Task: estimate the DFT (r2SCAN) result for Ba$_{2}$OSe (Pmmn).
Answer: net moment 0.00 μB/atom

Q: What does r2SCAN+U give for CoNb$_{2}$O$_{6}$ (cobalt niobate) (C2/c) (remark: the magnetic order is undecided)?
A: The net moment is 0.33 μB/atom.

Task: estimate the r2SCAN+rVV10 result for Cs4MnSeCl4 (P-4m2).
Answer: net moment 0.00 μB/atom

Q: What does DFT (PBE) give for IrBeAl (P-62m)?
A: The net moment is 0.00 μB/atom.

Q: What does DFT (r2SCAN) give for Li4SiO4 (I-42m)?
A: The net moment is 0.00 μB/atom.

Q: What does DFT (PBE) give for Co$_{2}$ZrPb (Fm$\bar{3}$m)?
A: The net moment is 0.50 μB/atom.

Task: estimate the r2SCAN+U+rVV10 result for spinel mercury chromite.
Answer: net moment 0.86 μB/atom

Task: estimate the DFT (r2SCAN) result for HfNiBeB3 (Amm2).
Answer: net moment 0.00 μB/atom